First-principles data

According to r2SCAN, the (101) face of Ba2Yb(BO3)2Cl (space group P21/m) (outermost layer Cl, subsurface 2 O, from the bulk band edges) has an IP of 6.07 eV.
At the r²SCAN+U level, the (110) face of AgFe(SO4)2 (space group C2/m) (outermost layer O, subsurface S and O, from the bulk band edges) shows an IP of 8.85 eV.
According to HSE06, the (010) face of La5MnOs3O16 (space group P-1) (outermost layer 2 O, subsurface 2 O and OsO, from the bulk band edges) has an IP of 6.35 eV.
According to r²SCAN+rVV10, the (100) face of HgCd2SeS2 (space group Cmc21) (outermost layer CdS, subsurface CdS, from the bulk band edges) has an IP of 6.08 eV.
At the HSE06 level, the (100) surface of Zn2SiO4-III (space group Pnma) (ending in Zn2O2 over O, from the bulk band edges) shows an IP of 7.94 eV.
According to r2SCAN, the (010) face of BaBe(PO4)F (space group Cc) (outermost layer O, subsurface O, from the bulk band edges) has an IP of 7.65 eV.
At the HSE06 level, the (010) surface of SnB4S7 (space group Pmn21) (ending in Sn over B2S2, from the bulk band edges) shows an IP of 5.11 eV.
According to r2SCAN, the (01-111) face of LiNbO2 (space group R3m) (outermost layer O, subsurface Li, from the bulk band edges) has an IP of 3.31 eV.
At the r²SCAN+rVV10 level, the (311) face of Sr8N4S (space group F-43m) (outermost layer half a layer of Sr, subsurface Sr and Sr, from the bulk band edges) shows an IP of 2.36 eV.
According to r2SCAN, the (10-11) face of Sr5V3O13 (space group P63/m) (outermost layer half a layer of O, subsurface half a layer of Sr, O, half a layer of O and SrVO, from the bulk band edges) has an IP of 6.25 eV.
At the r²SCAN+rVV10 level, the (001) surface of Ca2SbF (space group Cmce) (ending in half a plane of Ca over F, from the bulk band edges) shows an IP of 1.96 eV.
At the r2SCAN level, the (100) face of calcium ferrite-type SrIn2O4 (outermost layer Sr, subsurface O, from the bulk band edges) shows an IP of 4.69 eV.
According to HSE06, the (100) face of BaGa2Sb2 (space group Pnma) (outermost layer Ga, subsurface Ba, from the bulk band edges) has an IP of 3.56 eV.
At the r2SCAN level, the (001) face of IrSbS (space group Pca21) (outermost layer Sb, subsurface Ir, from the bulk band edges) shows an IP of 5.67 eV.
At the HSE06 level, the (01-13) face of Sb2Te3 (space group P-3m1) (outermost layer Te, subsurface Sb, from the bulk band edges) shows an IP of 4.69 eV.
At the HSE06 level, the (102) face of NbVO5 (space group P4/nmm) (outermost layer O (out of VO3), subsurface O, half a layer of O, Nb, VO3, O, VO2 (out of VO3) and Nb, from the bulk band edges) shows an IP of 9.60 eV.